Computed values

We ran HSE on Ir2Nb5Zr (P-4m2) (remark: doubtful: it includes the strain energy of another functional's geometry) and found that its enthalpy of formation is -0.56 eV/atom.
We ran r²SCAN on Co7Ni2 (P-31m) and found that its enthalpy of formation is -0.01 eV/atom.
We ran GGA-PBEsol on Ga6Hf10N (P-31m) and found that its enthalpy of formation is -0.70 eV/atom.
When Sn2SbSe4 (Fdd2) is calculated with r2SCAN+rVV10 (remark: doubtful: it includes the strain energy of another functional's geometry), the enthalpy of formation is -0.33 eV/atom.
We ran rVV10 on a 2D sheet of Sn2TiZr2Se10 (C2/m) (1 layer) and found that its enthalpy of formation is -0.73 eV/atom.
When TaPtSe3Te (Cm) is calculated with rev-vdW-DF2 (remark: doubtful: it includes the strain energy of another functional's geometry), the enthalpy of formation is -0.44 eV/atom.
We ran BEEF-vdW on Ti6RhNi5 (C2/m) (remark: doubtful: it includes the strain energy of another functional's geometry) and found that its enthalpy of formation is -0.40 eV/atom.
We ran r²SCAN on Zn2CdS2Se (P6_3mc) and found that its enthalpy of formation is -0.87 eV/atom.
When Ba3SrO8 (Fmmm) is calculated with HSE, the enthalpy of formation is -1.93 eV/atom.
When iron carbide (Pnma) is calculated with r²SCAN (remark: doubtful: it includes the strain energy of another functional's geometry), the enthalpy of formation is 0.17 eV/atom. As measured, Fe3C (Pnma) has a formation enthalpy of 0.0542 eV/atom (298 K).
We ran LDA on K2CdSiTe4 (I-42m) (remark: doubtful: it includes the strain energy of another functional's geometry) and found that its enthalpy of formation is -0.57 eV/atom.
We ran AM05 on W2Mo4Si3 (C2) and found that its enthalpy of formation is 0.38 eV/atom.
When WV2HfN2 (P4mm) is calculated with MS1 (remark: doubtful: it includes the strain energy of another functional's geometry), the enthalpy of formation is -0.69 eV/atom.
We ran WC on CaSrTe4 (P4/nbm) (remark: doubtful: it includes the strain energy of another functional's geometry) and found that its enthalpy of formation is -1.09 eV/atom.
We ran HSE on Ti4PbCaBa2O12 (Fmm2) and found that its enthalpy of formation is -3.01 eV/atom.
When NiIrSi (F-43m) is calculated with HSE (remark: doubtful: it includes the strain energy of another functional's geometry), the enthalpy of formation is -0.62 eV/atom.